Calculated properties

r2SCAN meta-GGA gives the YCo2Ge2 (1 0 1) surface in I4/mmm, No. 139 (half a plane of Y termination above Co) an azimuthally averaged tensile surface stress of 0.0 N/m.

r2SCAN meta-GGA gives the HoMgSn (1 1 0) surface in I4/mmm, No. 139 (half a plane of Mg termination above HoSn) an azimuthally averaged tensile surface stress of 0.6 N/m.

r2SCAN meta-GGA gives the (001) surface of La2Y3Ni2 in C2/m (ending in half a plane of Y over La) an azimuthally averaged tensile surface stress of 0.7 N/m.

r²SCAN+rVV10 predicts that the (110) surface of LiNO3·3H2O in Cmcm (ending in half a plane of Li over 2 O) has an azimuthally averaged tensile surface stress of -0.2 N/m.

r²SCAN+rVV10 gives the BaCuS3 (1 0 0) surface in P2_1, No. 4 (Cu termination above 2 S) an azimuthally averaged tensile surface stress of 0.3 N/m.

r²SCAN+U predicts that the Sr2PbO4-type Mn2GeO4 (0 1 0) surface (O termination above Mn) has an azimuthally averaged tensile surface stress of -0.2 N/m.

r²SCAN+rVV10 gives the Ga3Cl7 (1 0 0) surface in Pna2_1, No. 33 (half a plane of Cl termination above Cl) an azimuthally averaged tensile surface stress of -0.1 N/m.

r2SCAN meta-GGA predicts that the (100) surface of YbNi4Cd in F-43m (ending in half a plane of Yb over 2 Ni) has an azimuthally averaged tensile surface stress of 1.5 N/m.